Computed values

DFT-PBEsol gives wurtzite GaN with B on 2.08% of the cation sites (stress-free, one quasi-random Ga47BN48 cell) (remark: not checked against measurements) a piezoelectrically stiffened longitudinal sound velocity along the c axis of 8.02 km s⁻¹.
DFT (LDA) gives wurtzite-type Al₀.₇₅Sc₀.₂₅N with zinc substituted on 8.33% and hafnium on 8.33% of the cation sites (fully relaxed, single Al₂₈Sc₁₂Hf₄Zn₄N₄₈ SQS) a piezoelectrically stiffened longitudinal sound velocity along the c axis of 7.51 km s⁻¹.
hybrid DFT (HSE06) gives wurtzite Ga₀.₇₅Sc₀.₂₅N:O with 12.5% anion-site substitution and 4.17% of cation sites vacant for charge compensation (fully relaxed, single Ga₃₄Sc₁₂N₄₂O₆ SQS) (remark: not checked against measurements) a piezoelectrically stiffened longitudinal sound velocity along the c axis of 7.17 km s⁻¹.
DFT (LDA) gives wurtzite-type AlN with zinc substituted on 16.7% and silicon on 16.7% of the cation sites ((0001) film, εxx = εyy = +1%, single SQS cell (Al₃₂Zn₈Si₈N₄₈)) (remark: not checked against measurements) a piezoelectrically stiffened longitudinal sound velocity along the c axis of 9.98 km s⁻¹.
DFT (r2SCAN) gives wurtzite GaN with 8.33% Lu on the cation sublattice ((0001) film, εxx = εyy = +3%, single SQS cell (Ga₄₄Lu₄N₄₈)) (remark: not checked against measurements) a piezoelectrically stiffened longitudinal sound velocity along the c axis of 7.00 km s⁻¹.
DFT (LDA) predicts that wurtzite AlN with 33.3% Y on the cation sublattice ((0001) film, εxx = εyy = -1%, single SQS cell (Al₃₂Y₁₆N₄₈)) (remark: not checked against measurements) has a piezoelectrically stiffened longitudinal sound velocity along the c axis of 7.95 km s⁻¹.
DFT (r2SCAN) predicts that wurtzite Al₀.₇₅Sc₀.₂₅N with 16.7% Ga on the cation sublattice (fully relaxed, single Al₂₈Sc₁₂Ga₈N₄₈ SQS) has a piezoelectrically stiffened longitudinal sound velocity along the c axis of 8.82 km s⁻¹.
hybrid DFT (HSE06) gives wurtzite-type GaN with calcium substituted on 16.7% and germanium on 16.7% of the cation sites (fully relaxed, single Ga₃₂Ca₈Ge₈N₄₈ SQS) (remark: not checked against measurements) a piezoelectrically stiffened longitudinal sound velocity along the c axis of 7.31 km s⁻¹.
DFT-PBEsol gives wurtzite GaN with 16.7% Sc on the cation sublattice ((0001) film, εxx = εyy = +3%, single SQS cell (Ga₄₀Sc₈N₄₈)) (remark: not checked against measurements) a piezoelectrically stiffened longitudinal sound velocity along the c axis of 6.99 km s⁻¹.
DFT-PBEsol predicts that wurtzite Al₀.₆₇Sc₀.₃₃N with 16.7% B on the cation sublattice (fully relaxed, single Al₂₄Sc₁₆B₈N₄₈ SQS) has a piezoelectrically stiffened longitudinal sound velocity along the c axis of 8.22 km s⁻¹.
hybrid DFT (HSE06) predicts that wurtzite-type GaN with beryllium substituted on 8.33% and titanium on 8.33% of the cation sites (fully relaxed, single Ga₄₀Be₄Ti₄N₄₈ SQS) (remark: not checked against measurements) has a piezoelectrically stiffened longitudinal sound velocity along the c axis of 8.06 km s⁻¹.
DFT (r2SCAN) predicts that wurtzite-type AlN with magnesium substituted on 25% and germanium on 25% of the cation sites (fully relaxed, single Al₂₄Mg₁₂Ge₁₂N₄₈ SQS) has a piezoelectrically stiffened longitudinal sound velocity along the c axis of 9.42 km s⁻¹.
r²SCAN+rVV10 gives wurtzite AlN with 16.7% Lu on the cation sublattice (fully relaxed, single Al₄₀Lu₈N₄₈ SQS) a piezoelectrically stiffened longitudinal sound velocity along the c axis of 8.21 km s⁻¹.
r²SCAN+rVV10 predicts that wurtzite Al0.75Sc0.25N with Ga on 16.7% of the cation sites ((0001) film at 0% biaxial strain, one quasi-random Al28Sc12Ga8N48 cell) (remark: not checked against measurements) has a piezoelectrically stiffened longitudinal sound velocity along the c axis of 8.83 km s⁻¹.
hybrid DFT (HSE06) gives wurtzite-type GaN with zinc substituted on 16.7% and tin on 16.7% of the cation sites (fully relaxed, single Ga₃₂Zn₈Sn₈N₄₈ SQS) (remark: not checked against measurements) a piezoelectrically stiffened longitudinal sound velocity along the c axis of 7.44 km s⁻¹.
DFT (r2SCAN) predicts that wurtzite GaN with Y on 50% of the cation sites (stress-free, one quasi-random Ga24Y24N48 cell) (remark: not checked against measurements) has a piezoelectrically stiffened longitudinal sound velocity along the c axis of 6.12 km s⁻¹.
r²SCAN+rVV10 predicts that wurtzite-type ZnO with lithium substituted on 25% and boron on 25% of the cation sites (fully relaxed, single Zn₂₄Li₁₂B₁₂O₄₈ SQS) (remark: not checked against measurements) has a piezoelectrically stiffened longitudinal sound velocity along the c axis of 5.41 km s⁻¹.
r²SCAN+rVV10 predicts that wurtzite-type ZnO with lithium substituted on 8.33% and gallium on 8.33% of the cation sites (fully relaxed, single Zn₄₀Li₄Ga₄O₄₈ SQS) (remark: not checked against measurements) has a piezoelectrically stiffened longitudinal sound velocity along the c axis of 6.22 km s⁻¹.
DFT (LDA) gives wurtzite Al₀.₇₅Sc₀.₂₅N with 8.33% Y on the cation sublattice ((0001) film, εxx = εyy = -3%, single SQS cell (Al₃₂Sc₁₂Y₄N₄₈)) (remark: not checked against measurements) a piezoelectrically stiffened longitudinal sound velocity along the c axis of 8.90 km s⁻¹.
DFT (r2SCAN) gives wurtzite-type Al₀.₇₅Sc₀.₂₅N with magnesium substituted on 8.33% and silicon on 8.33% of the cation sites (fully relaxed, single Al₂₈Sc₁₂Si₄Mg₄N₄₈ SQS) a piezoelectrically stiffened longitudinal sound velocity along the c axis of 9.22 km s⁻¹.
DFT-PBEsol gives ZnO (wurtzite), La content 8.33% of cation sites, compensating cation vacancies 4.17% of cation sites (fully relaxed, single Zn₄₂La₄O₄₈ SQS) (remark: not checked against measurements) a piezoelectrically stiffened longitudinal sound velocity along the c axis of 5.98 km s⁻¹.
r²SCAN+rVV10 gives wurtzite AlN with Ca on 16.7% of the cation sites and Zr on 16.7% of the cation sites ((0001) film at 0% biaxial strain, one quasi-random Al32Ca8Zr8N48 cell) (remark: not checked against measurements) a piezoelectrically stiffened longitudinal sound velocity along the c axis of 8.20 km s⁻¹.
DFT (r2SCAN) gives wurtzite-type AlN with calcium substituted on 8.33% and zirconium on 8.33% of the cation sites ((0001) film, εxx = εyy = 0%, single SQS cell (Al₄₀Ca₄Zr₄N₄₈)) (remark: not checked against measurements) a piezoelectrically stiffened longitudinal sound velocity along the c axis of 9.52 km s⁻¹.
hybrid DFT (HSE06) predicts that wurtzite GaN with 8.33% In on the cation sublattice (fully relaxed, single Ga₄₄In₄N₄₈ SQS) (remark: not checked against measurements) has a piezoelectrically stiffened longitudinal sound velocity along the c axis of 7.90 km s⁻¹.
DFT (r2SCAN) predicts that wurtzite Al₀.₆₇Sc₀.₃₃N with 2.08% Gd on the cation sublattice (fully relaxed, single Al₃₁Sc₁₆GdN₄₈ SQS) has a piezoelectrically stiffened longitudinal sound velocity along the c axis of 8.59 km s⁻¹.
r²SCAN+rVV10 gives wurtzite-type AlN with calcium substituted on 4.17% and hafnium on 4.17% of the cation sites (fully relaxed, single Al₄₄Ca₂Hf₂N₄₈ SQS) a piezoelectrically stiffened longitudinal sound velocity along the c axis of 9.89 km s⁻¹.
DFT (r2SCAN) predicts that wurtzite GaN with 33.3% In on the cation sublattice ((0001) film, εxx = εyy = -1%, single SQS cell (Ga₃₂In₁₆N₄₈)) (remark: not checked against measurements) has a piezoelectrically stiffened longitudinal sound velocity along the c axis of 7.29 km s⁻¹.
DFT (r2SCAN) gives wurtzite AlN with Ga on 16.7% of the cation sites and Lu on 16.7% of the cation sites (stress-free, one quasi-random Al32Ga8Lu8N48 cell) a piezoelectrically stiffened longitudinal sound velocity along the c axis of 7.83 km s⁻¹.
DFT-PBEsol predicts that wurtzite Al0.67Sc0.33N with Ca on 8.33% of the cation sites and O on 8.33% of the anion sites (stress-free, one quasi-random Al28Sc16Ca4N44O4 cell) has a piezoelectrically stiffened longitudinal sound velocity along the c axis of 8.25 km s⁻¹.
DFT (LDA) predicts that GaN (wurtzite), Hf content 12.5% of cation sites, compensating cation vacancies 4.17% of cation sites (fully relaxed, single Ga₄₀Hf₆N₄₈ SQS) (remark: not checked against measurements) has a piezoelectrically stiffened longitudinal sound velocity along the c axis of 6.66 km s⁻¹.
DFT (LDA) predicts that wurtzite GaN with Sc on 41.7% of the cation sites, with the dopants filling whole columns along c (stress-free, Ga28Sc20N48 cell) (remark: not checked against measurements) has a piezoelectrically stiffened longitudinal sound velocity along the c axis of 7.00 km s⁻¹.
DFT (r2SCAN) gives wurtzite-type AlN with lithium substituted on 16.7% and tantalum on 16.7% of the cation sites (fully relaxed, single Al₃₂Li₈Ta₈N₄₈ SQS) a piezoelectrically stiffened longitudinal sound velocity along the c axis of 6.91 km s⁻¹.